| compound | space group | system | method | remark | result |
|---|---|---|---|---|---|
| Sr₅Ge₂Sb | Fmmm | neutral point defect V_{Sb}, 32-atom supercell, referenced to the pure elements | DFT-HSE06 | doubtful: it includes the strain energy of another functional's geometry | energy of formation 3.62 eV |
| AlAuSr₂ | R3m | - | PET-MAD-S 1.6 (machine-learned potential) | without LO-TO splitting | maximum zone-center phonon frequency (no LO-TO splitting) 264 cm⁻¹ |
| PdFr₂Br₆ | Fm-3m | (111) face, film 18.6 angstroms in thickness | DFT-HSE06 | - | EA 4.82 eV |
| Sn₂InMg₉ | P4/mmm | neutral point defect In_{Sn}, supercell of 24 atoms | optB86b-vdW | doubtful | mean density of states in a window of roughly ±0.4 eV centred on E_F 0.373 states/eV per atom |
| HfZrTiS6 | Cm | - | optB88-vdW | doubtful | electron effective mass 0.72 m₀ |
| elpasolite LaNaCs₂Cl₆ | - | point defect Br_{Cl}, substituted fraction x = 1/18 | DFT-r2SCAN | - | cell parameter a 11.02 Å; mean distance between the dopant and its 2 nearest neighbours 2.883 Å; relative change in mean atomic volume 0.964 % |
| Pb₄MgSe₅ | C2/m | (100) face, film 18.3 angstroms in thickness | vdW-DF-C09 | - | calculated E_g^dir 1.096 eV |
| SnNi | - | slab model of the (11-20) surface, roughly 14 Å in thickness, outermost Sn sites occupied by Al | DFT-PBEsol | - | calculated E_gap 0.00 eV |
| Rh₃La₂Ge | P6₃/mmc | - | MACE-MPA-0 (machine-learned potential) | - | lowest zone-centre optic mode frequency (negative when imaginary) 34.36 cm⁻¹ |
| ZrGeO₄ | I4₁/a | point defect Ga_{Zr}, substituted fraction x = 1/8 | DFT-PBEsol | doubtful: the moment doesn't fit the electron count, so bands are partly filled on this k-mesh | net μ_spin per cell 0.552 μB; largest local spin magnetic moment μ_spin 0.023 μB |
| Bi₄In₈SeS₃ | C222 | - | DFT-r2SCAN | - | mean density of states in a window of roughly ±0.4 eV centred on E_F 0.293 states/eV per atom |
| GaAl2P3 | Pmm2 | Cd substituting for Al (site 2 of 3), 1 in 8 | DFT-HSE06 | - | calculated largest eigenvalue gap in the neighborhood of the Fermi level 1.873 eV; calculated E_gap (HOMO-LUMO) 0.000 eV |